Calculated properties

| Formula | Space group | Case | Theory | Result | expt. |
|---|---|---|---|---|---|
| HfSnS2Se2 | P3m1 | -3% biaxial strain in the (0001) plane | r²SCAN+rVV10 | cell volume per atom 23.2 Å³ per atom | - |
| Sr2ZrNbO6 | P4/mmm | in the Sr2ZrMnO6 lattice | AM05 | DOS near E_F (about ±0.2 eV) 0.169 states/eV per atom | - |
| strontium hafnate | R3m | at a pressure of 10 GPa | SevenNet-l3i5 (machine-learned potential) | cell volume per atom 13.4 Å³ per atom | - |
| TaSiC2 | P3m1 | uniaxially strained by -3.6% along [0001] | PBEsol | lattice constant a 3.249 Å; lattice parameter c 10.49 Å; theoretical density 8.070 g cm⁻³; avg. NN distance r_NN 1.936 Å; minimum distance from C to its nearest neighbors 1.841 Å; maximum distance from C to its first-shell neighbors 2.116 Å | - |
| Na2HfCr3O8 | R-3m | - | r2SCAN | largest local magnetic moment (spin contribution) 2.710 μB | - |
| Pb2Hg2SeSTe2 | Pmm2 | - | SevenNet-0 (machine-learned potential) | cell volume per atom 37.5 Å³ per atom | - |
| CrPb2O5 | C2/m | uniaxially strained by +1.6% along [100] | r2SCAN | minimum optical phonon frequency ω_min at the Γ point (imaginary modes negative) 38.14 1/cm; mean high-frequency relative permittivity 4.864; orientationally averaged refractive index in the long-wavelength limit 2.205 | unstrained CrPb2O5 (phoenicochroite, C2/m): refractive index 2.34 (single crystal, at 589 nm, least principal value) |
| ordered In0.5Al0.5N | P3m1 | (11-20)-plane biaxial strain: +2%, cell clamped out of plane | PET-OMat-S (machine-learned potential) | energy difference ΔE with respect to the unstrained lattice 11.64 meV atom⁻¹; ⟨σ_∥⟩ (tension positive) 6.765 GPa | - |